Calculated properties

* Sr₅Au₄Ge (strontium gold germanide) (space group P4/mmm): r2SCAN field gradient Vzz (Ge) -9.57 ×10²¹ V/m², field gradient's asymmetry (Ge) 0.00, quadrupole coupling size (Ge) 45.4 MHz, highest NQR line (Ge) 7.56 MHz
* BiSbF₈ (space group P2₁/m): r²SCAN+rVV10 electrons per atom (filled shells, Sb 5p) 0.8, band centre from the valence band top (filled shells, Sb 5p) -5.05 eV, electrons per atom (filled shells, F 2p) 5.6, band centre from the valence band top (filled shells, F 2p) -2.76 eV